Calculated properties

When a Si dangling bond (backed by three Si, a model of the Pb1 centre) with added H near the interface of SiO2 on Si(001) (model 2) (1.1 Å into the Si from interface 2) is calculated with r²SCAN (remark: one site in one model; this method missed its lab check), the Si-H bond length (charge state 0) is 1.473 Å, the harmonic Si-H stretch wavenumber (charge state 0) is 2279 cm-1, the anharmonic Si-H stretch wavenumber (charge state 0) is 2215 cm-1, the harmonic Si-D stretch wavenumber (charge state 0) is 1640 cm-1 and the anharmonic Si-D stretch wavenumber (charge state 0) is 1606 cm-1.